Calculated properties

Calculations on Al3AgIr2Zr3 [P-62m, No. 189] with PET-MAD-S 1.6 (machine-learned potential) (remark: without LO-TO splitting) yield a highest phonon wavenumber at q = 0 (without LO–TO splitting) of 320 cm⁻¹.

Calculations on PbSrTl2Br6 [R3, No. 146] with r2SCAN (remark: without LO-TO splitting) yield a highest phonon wavenumber at q = 0 (without LO–TO splitting) of 146 cm⁻¹.

With PBEsol, we obtain for ordered AlSb0.25P0.75 [P21, No. 4] (remark: without LO-TO splitting) a highest phonon wavenumber at q = 0 (without LO–TO splitting) of 427 cm⁻¹.

With CHGNet 0.3.0 (machine-learned potential), we obtain for Mn3MgSe2Te2 [P3m1, No. 156] (at a pressure of 8 GPa) (remark: without LO-TO splitting) a highest phonon wavenumber at q = 0 (without LO–TO splitting) of 399 cm⁻¹.